Simulation summary

Calculations on Li$_{8}$Sr$_{3}$Ca$_{3}$CuP$_{3}$N$_{12}$ in P2$_{1}$, No. 4 with r²SCAN+U, at the ground state's structure yield an estimated depth of the Ce³⁺ 5d level below the conduction band edge of 0.73 eV.